Simulation summary

tetragonal W2Si (I4/mcm), Ga substituting for Si, 1 in every 8 substituted by AM05 (remark: doubtful: it includes the strain energy of another functional's geometry) -> substitution energy E_sub 1.40 eV
cubic Ni3Ta (Pm-3n), Nb substituting for Ta, 1 in every 8 substituted by DFT (r2SCAN) -> substitution energy E_sub 0.21 eV
YFeIrSi2 (I-4m2), Co substituting for Fe, 1 in 5 by hybrid DFT (HSE06) -> substitution energy E_sub -1.16 eV
scheelite-type barium tungstate (I4_1/a), Ga substituting for W, 1 in every 8 substituted by r²SCAN+rVV10 -> substitution energy E_sub 9.30 eV
trigonal InNa3Cl6 (P-31c), Te substituting for Cl, 1 in every 24 substituted by r²SCAN+rVV10 (remark: doubtful: it includes the strain energy of another functional's geometry) -> substitution energy E_sub 3.33 eV
trigonal TaSi2 (tantalum disilicide) (P3_112), Mn substituting for Ta, 1 in every 9 substituted by r²SCAN+rVV10 (remark: doubtful: it includes the strain energy of another functional's geometry) -> substitution energy E_sub 1.65 eV
tetragonal Ge4SiC (I-4m2), Al substituting for Ge (next to 2 C and 2 Ge), 1 in every 20 substituted by OFR2 (remark: doubtful: it includes the strain energy of another functional's geometry) -> substitution energy E_sub -0.61 eV
rhombohedral GaNi2La (R-3m), Fe substituting for Ni, 1 in every 16 substituted by hybrid DFT (HSE06) -> substitution energy E_sub 2.52 eV
A15 niobium-tin (Pm-3n), Ta substituting for Nb, 1 in every 24 substituted by N12 (remark: doubtful: it includes the strain energy of another functional's geometry) -> substitution energy E_sub 0.24 eV
Ca8PtIn2 (P-1), Ga substituting for In, 1 in 6 by PET-OMat-S (machine-learned potential) -> substitution energy E_sub 0.20 eV
gamma-molybdenum monocarbide (P-6m2), Sn substituting for Mo, 1 in every 18 substituted by DFT (r2SCAN) -> substitution energy E_sub 5.41 eV
Ti3In (Pm-3n), Cd substituting for In, 1 in 8 by DFT (r2SCAN) -> substitution energy E_sub 0.67 eV
tetragonal ZnNiIrTa (I-4m2), Pt substituting for Ir, 1 in every 8 substituted by r²SCAN+rVV10 (remark: doubtful: it includes the strain energy of another functional's geometry) -> substitution energy E_sub 0.20 eV
Ti2S3 (R-3), Sb substituting for S, 1 in 18 by r²SCAN+SOC (remark: doubtful: it includes the strain energy of another functional's geometry) -> substitution energy E_sub 2.72 eV
triclinic Nb5TaAs2P4 (P1), Zr substituting for Ta, 1 in every 4 substituted by r²SCAN+rVV10+SOC (remark: doubtful: it includes the strain energy of another functional's geometry) -> substitution energy E_sub -0.58 eV
trigonal Al6Zn2Fe (P31m), Li substituting for Zn, 1 in every 12 substituted by SevenNet-l3i5 (machine-learned potential) -> substitution energy E_sub 0.15 eV
ScAlO3 perovskite (Pnma), Se substituting for O (site 2 of 2), 1 in 24 by DFT (r2SCAN) (remark: doubtful: the cell isn't fully relaxed) -> substitution energy E_sub 7.76 eV
In2Si2O7 (C2/m), Ga substituting for Si, 1 in 8 by hybrid DFT (HSE06) -> substitution energy E_sub 6.15 eV
monoclinic Pt4MoHfSi6 (Pm), Ga substituting for Si (next to 2 Hf, 2 Mo and 2 Pt), 1 in every 12 substituted by PET-OMat-S (machine-learned potential) -> substitution energy E_sub 0.55 eV
trigonal Ga6Y2La (P-31m), Sn substituting for Ga, 1 in every 18 substituted by SG4 -> substitution energy E_sub 0.13 eV
ZrNi2Al5 (C2/m), Sc substituting for Zr, 1 in 4 by DFT (r2SCAN) -> substitution energy E_sub 0.45 eV
Ag2S3 (Fdd2), Cu substituting for Ag, 1 in 12 by DFT (r2SCAN) -> substitution energy E_sub -0.22 eV
tetragonal Hf3Te2 (I4/mmm), Pb substituting for Hf (13-fold site), 1 in every 15 substituted by DFT (r2SCAN) (remark: doubtful: it includes the strain energy of another functional's geometry) -> substitution energy E_sub 1.80 eV
full-Heusler AlCo2Mn, Zr substituting for Co, 1 in every 16 substituted by DFT (PBEsol) (remark: doubtful: two programs disagree under PBEsol) -> substitution energy E_sub 2.05 eV
monoclinic Sn3GeSi6 (Cm), Pb substituting for Sn (site 1 of 3), 1 in every 9 substituted by DFT (r2SCAN) -> substitution energy E_sub 0.54 eV
trigonal AgIr2Mg6 (P-3m1), Al substituting for Mg (next to 4 Ir and 10 Mg), 1 in every 24 substituted by PET-OMAD-S (machine-learned potential) -> substitution energy E_sub -0.32 eV
rhombohedral Ga7Te10 (R32), Na substituting for Ga (site 1 of 3), 1 in every 14 substituted by DFT (PBEsol) -> substitution energy E_sub 0.24 eV
trigonal SnRhLa (P31m), Ga substituting for Sn, 1 in every 9 substituted by hybrid DFT (HSE06) -> substitution energy E_sub 0.40 eV
hexagonal Fe7B3 (P6_3mc), S substituting for B, 1 in every 12 substituted by DFT (PBEsol) -> substitution energy E_sub 0.35 eV
trigonal NiCo2TiSi5 (P3m1), Nb substituting for Ti, 1 in every 4 substituted by DFT (PBEsol) -> substitution energy E_sub 0.51 eV
tetragonal AlGa3Cu4Sc2 (P-4m2), Ge substituting for Al, 1 in every 4 substituted by r²SCAN+rVV10 (remark: doubtful: it includes the strain energy of another functional's geometry) -> substitution energy E_sub 0.16 eV
monoclinic Zn4Au2Mg3 (C2/m), Hg substituting for Zn (next to 2 Au, 6 Mg and 2 Zn), 1 in every 16 substituted by DFT (r2SCAN) -> substitution energy E_sub 0.06 eV